Relaxed structures from a DFT study of the reaction Si(OEt)4 → Si(OEt)3* + OEt* (dissociative adsorption) on bare Si(100), with buckled dimers (p(2×2))

They can include metastable forms, forms that only their symmetry keeps from distorting, and reference structures, such as a clean host or a free molecule. Many lattices were held, and may come from another functional. Learned potentials proposed many of the starting structures, and made any amorphous part.

A slab (8 C, 36 H, 4 O and 57 Si atoms), relaxed in r2SCAN+rVV10 with the first 32 atoms held:
105
Lattice="10.8715 0 0 0 10.8715 0 0 0 30" pbc="T T F"
H 0.814 0.798 6.007
H 6.227 0.815 6
H 1.92 1.904 6.007
H 7.338 1.927 6
H 3.515 3.532 6.007
H 8.969 3.509 6
H 4.622 4.638 6.007
H 10.08 4.62 6
H 6.25 6.233 6.007
H 0.791 6.251 6
H 7.356 7.339 6.007
H 1.903 7.362 6
H 3.533 8.945 6
H 8.951 8.968 6.007
H 4.644 10.056 6
H 10.057 10.074 6.007
Si 0 0 6.928
Si 5.436 0 6.928
Si 2.718 2.718 6.928
Si 8.154 2.718 6.928
Si 0 5.436 6.928
Si 5.436 5.436 6.928
Si 2.718 8.154 6.928
Si 8.154 8.154 6.928
Si 4.077 1.359 8.287
Si 9.513 1.359 8.287
Si 1.359 4.077 8.287
Si 6.795 4.077 8.287
Si 4.077 6.795 8.287
Si 9.513 6.795 8.287
Si 1.359 9.513 8.287
Si 6.795 9.513 8.287
Si 8.142 0.007 9.645
Si 5.481 2.66 9.633
Si 2.699 5.447 9.639
Si 8.196 5.415 9.635
Si 0.016 8.119 9.649
Si 5.395 8.199 9.636
Si 2.72 0.011 9.651
Si 10.837 2.76 9.65
Si 1.345 1.403 10.945
Si 4.084 4.033 10.874
Si 6.806 6.813 10.86
Si 9.503 9.493 10.939
Si 6.826 1.339 11.095
Si 9.515 4.092 11.115
Si 1.348 6.771 11.082
Si 4.061 9.549 11.081
Si 5.523 5.354 12.1
Si 0.003 10.862 12.244
Si 2.714 2.764 12.284
Si 8.122 8.134 12.263
Si 2.695 8.166 12.437
Si 5.417 0.03 12.505
Si 8.16 2.716 12.506
Si 0.003 5.446 12.547
Si 4.203 6.669 13.454
Si 6.66 4.095 13.719
Si 9.668 1.361 13.769
Si 4.12 1.568 13.782
Si 1.427 4.003 13.843
Si 9.439 6.916 13.775
Si 6.78 9.422 13.79
Si 1.237 9.511 13.76
Si 2.077 0.704 14.453
Si 8.879 10.169 14.532
Si 3.434 4.905 14.778
Si 7.619 5.894 14.91
Si 5.859 7.524 14.894
Si 0.503 2.245 15.179
Si 10.433 8.578 15.179
Si 5.068 3.19 15.253
H 9.858 4.747 16.02
H 8.604 3.539 16.334
O 3.297 5.956 16.308
H 4.271 0.111 16.526
O 7.984 5.512 16.493
O 3.112 8.549 16.471
Si 4.267 7.414 16.6
C 8.994 4.513 16.665
H 1.296 5.617 16.702
H 1.948 10.108 17.032
C 2.217 5.681 17.288
H 2.522 3.547 17.408
C 2.851 9.609 17.402
C 4.007 10.578 17.507
H 2.159 6.561 17.931
H 4.891 10.093 17.934
H 6.748 7.209 17.957
C 2.511 4.425 18.06
C 9.428 4.446 18.108
H 3.737 0.548 18.151
H 10.22 3.699 18.21
O 4.675 7.28 18.166
H 9.807 5.417 18.441
H 2.614 9.174 18.381
H 6.006 4.916 18.507
H 3.473 4.502 18.57
C 5.98 7.059 18.725
H 8.595 4.154 18.75
H 1.725 4.281 18.807
C 6.078 5.667 19.299
H 6.115 7.817 19.503
H 7.043 5.544 19.797
H 5.287 5.496 20.035
